First-principles data

Calculations on the (110) zinc blende GaN surface in F-43m (film thickness 11.1 Å) with optB86b-vdW yield an electron affinity of 4.42 eV. When GaN (P63mc) is measured, the electron affinity is 4.1 eV.
Calculations on a sheet of Mo2 S6 W1 in Cm (1 layer thick) with r2SCAN+D3(BJ) yield a calculated E_g^dir of 1.717 eV.
With DFT (PBEsol), we obtain for the (110) ordered In0.2Al0.8 surface in I4/mmm (film thickness 6.3 Å) a calculated VBM–CBM gap of 0.00 eV.
Calculations on gamma-TiAl with PW91 yield a ρ_0λ along c of 10.77 10⁻¹⁶ Ω m².
With WC, we obtain for the (110) Co1 Fe5 Ni4 surface in P2/m (film thickness 8.5 Å) (remark: doubtful: it includes the strain energy of another functional's geometry) a surface energy of 3.16 J m-2.
Calculations on a sheet of As2 Se3 in C2/m (1 layer thick) with HSE06 hybrid DFT yield a calculated E_g^dir of 1.387 eV. In the lab, bulk As2 Se3 (phase not stated) shows a smallest direct gap of 2.2 eV (single crystal, optical absorption and photoconduction).
Calculations on zinc blende Sn0.5Ge0.5 with PBE+D3(BJ) (remark: doubtful) yield a density of states within about 0.2 eV of the Fermi energy of 0.042 states/eV per atom.
Calculations on the (110) Hf1 Si1 V2 surface in Fm-3m (film thickness 6.5 Å) with DFT (PBEsol) (remark: doubtful) yield a work function Φ of 4.27 eV.